Crystal, Space group, Case, Functional, Result
hexagonal Ni₂In, -, "In 3d core electrons, reference: indium, in space group 139", r2SCAN, Fermi-referenced EB 443.24 eV; core-electron binding energy shift (ΔCEBE) -0.66 eV; initial-state component of the XPS chemical shift -0.69 eV; final-state contribution to the core-level shift 0.03 eV
tetragonal ScCu₂Si₂, #139, -, r2SCAN, ρ (I ∥ a) at 300 K 9.4 uOhm cm; c-axis resistivity at 300 K 11 uOhm cm